We ran PET-OMat-S+D3(BJ) (machine-learned potential) on half-Heusler VRuSb (F4̄3m, no. 216) and found that its shear modulus (Hill average) is 43.22 GPa, its Young's modulus (Hill average) is 119.0 GPa, its elastic constant C11 is 224.4 GPa, its elastic constant C12 is 129.2 GPa, its elastic constant C44 is 40.53 GPa and its Poisson's ratio (Hill average) is 0.377.
When lanthanum aluminium oxide (Imma, no. 74) is calculated with PBEsol+D3 (remark: doubtful: it includes the strain energy of another functional's geometry), the energy relative to the R-3c structure is -0.05 meV/atom.
We ran DFT-PBEsol on an isolated sheet of S1 Se3 Si1 Sn1 and found that its mean distance to the nearest neighbour is 2.447 Å, its height between the outermost atoms is 3.012 Å, its lattice constant a is 3.598 Å, its lattice constant b is 6.244 Å and its mean distance from the Si site to its 6 nearest neighbours is 2.468 Å.
We ran r²SCAN+D3(BJ) on Cs2Se3 (Cmc21) (remark: doubtful: it includes the strain energy of another functional's geometry) and found that its energy of formation is -1.00 eV/atom.
When As1 B3 P2 (I4̄m2, no. 119) is calculated with MACE-MPA-0+D3(BJ) (machine-learned potential), the lowest optical phonon at the zone centre (negative if imaginary) is 192.9 cm⁻¹.
When Li1 Na1 Sc2 Te4 (P4/mmm, no. 123) is calculated with DFT-PBE, the shear modulus (Hill average) is 25.30 GPa, the Young's modulus (Hill average) is 64.08 GPa, the elastic constant C11 is 88.45 GPa, the elastic constant C12 is 16.68 GPa, the elastic constant C13 is 21.04 GPa and the elastic constant C33 is 122.9 GPa.
We ran PW91 on Fe5 Y1 (P6/mmm, no. 191) and found that its density of states within about 0.2 eV of the Fermi level is 0.880 states/eV per atom, its spin polarisation near the Fermi level is 2.21 % and its largest spin moment on one atom is 1.977 μB.
We ran DFT (LDA) on C1 F1 K1 O3 Zn1 (P6̄m2, no. 187) and found that its calculated band gap is 1.45 eV.
We ran DFT-PBEsol on an isolated sheet of Ga1 In1 Se2 (in-plane strain: +4%, biaxial) and found that its mean distance to the nearest neighbour is 2.589 Å, its height between the outermost atoms is 4.941 Å, its shortest distance from In to its first shell of neighbours is 2.609 Å and its longest distance from In to its first shell of neighbours is 2.641 Å.
We ran DFT-PBEsol on a sheet of HfSe2 and found that its ionization energy is 5.56 eV.
We ran HSEsol on As1 Ga3 N1 P1 (P3m1, no. 156) (keeping the Al₃NPAs lattice) and found that its calculated band gap is 0.00 eV.
We ran DFT (LDA) on Cd3 Mn1 Te4 (Pmm2, no. 25) ((001) biaxial strain, ε = +1.5%) and found that its hole mass (harmonic mean over directions) is 0.248 m_e and its largest spin moment on one atom is 4.343 μB.
We ran SevenNet-l3i5 (machine-learned potential) on ZrTiSiGe (Pm) (+0.8% uniaxial strain along [010]) and found that its energy relative to the unstrained cell is 0.382 meV/atom and its uniaxial stress, positive in tension is 0.885 GPa.
When wurtzite GaAs (P63mc) is calculated with DFT-r2SCAN, the mean electron mass is 0.05 m_e. Experimentally, GaAs (cubic, F-43m) has an electron mass of 0.067 m_e (300 K).
When a sheet of ZnCl2 is calculated with DFT-PBEsol, the calculated smallest direct gap is 4.398 eV.
When disilver selenide (Fm3̄m, no. 225) ((001) biaxial strain, ε = +2.4%) is calculated with PET-OMAD-S (machine-learned potential), the energy relative to the unstrained cell is -0.316 meV/atom and the mean in-plane stress, positive in tension is 0.229 GPa.
When zirconium titanate (Cmmm, no. 65) is calculated with rigid-ion Morse (force field), the volume is 11.6 Å³/atom.
When an isolated sheet of Ag1 B1 P2 S6 (in-plane strain: +1.5%, biaxial) is calculated with DFT-PBE, the mean distance to the nearest neighbour is 2.054 Å, the height between the outermost atoms is 3.554 Å, the shortest distance from P to its first shell of neighbours is 1.979 Å and the longest distance from P to its first shell of neighbours is 2.205 Å.
We ran DFT (LDA) on an isolated sheet of As2 Br2 Hf1 Ti1 (remark: doubtful) and found that its ionization energy is 5.44 eV.
We ran DFT-PBEsol on Nb1 O6 Rb2 Ta1 (Pm, no. 6) and found that its mean distance from the Rb site to its 12 nearest neighbours is 2.862 Å.
We ran DFT (LDA) on fcc scandium(II) hydride ((001) biaxial strain, ε = +3%) (remark: without LO-TO splitting) and found that its top optical phonon is 1209 cm-1.
We ran DFT-PBEsol on Cr1 Fe2 (Fmmm, no. 69) ((001) biaxial strain, ε = -0.5%) and found that its density of states within about 0.4 eV of the Fermi level is 0.984 states/eV per atom, its largest spin moment on one atom is 1.982 μB, its energy relative to the unstrained cell is 0.801 meV/atom and its mean in-plane stress, positive in tension is -2.377 GPa.
When C4 Hf1 Y1 (Pmmm, no. 47) ((001) biaxial strain, ε = +0.5%) is calculated with DFT-PBEsol, the lattice constant a is 2.747 Å, the lattice constant b is 3.633 Å, the lattice constant c is 6.111 Å, the density is 8.590 g/cm³, the mean distance to the nearest neighbour is 1.890 Å and the shortest distance from Y to its first shell of neighbours is 2.733 Å.
When Si4 Ti1 W1 (Amm2, no. 38) is calculated with DFT (LDA), the density of states within about 0.2 eV of the Fermi level is 0.573 states/eV per atom.
When GeZrO4 (P-4m2) is calculated with DFT-PBE, the energy of formation is -2.29 eV/atom.
When CrTe2 (Pa-3) is calculated with rev-vdW-DF2, the volume is 23.7 Å³/atom.
We ran MACE-MPA-0 (machine-learned potential) on Au1 Co1 Cr2 O4 (C2/m, no. 12) and found that its lowest optical phonon at the zone centre (negative if imaginary) is 61.08 cm⁻¹.
We ran DFT-PBE on Mo2 Nb1 W1 (Pm, no. 6) ((001) biaxial strain, ε = +3%) and found that its volume is 16.9 Å³/atom.
We ran DFT-r2SCAN on Cd1 Hg2 Te5 Zn2 (Imm2, no. 44) (uniaxially strained by +1.5% along [100]) and found that its lowest optical phonon at the zone centre (negative if imaginary) is 15.71 cm⁻¹.
We ran vdW-DF2 on Rh1 Ru7 (Amm2, no. 38) (shear strain of +3.6% between the [001] and [100] directions) and found that its density of states within about 0.2 eV of the Fermi level is 0.885 states/eV per atom.
When YMnTlO4 (P4/nmm) is calculated with PBE+U, the net moment is 0.43 μB/atom.
When In2 N5 Sc2 Y1 (R3̄m, no. 166) ((0001) biaxial strain, ε = -1%) is calculated with MACE-MPA-0 (machine-learned potential), the energy relative to the unstrained cell is 3.156 meV/atom and the mean in-plane stress, positive in tension is -4.039 GPa.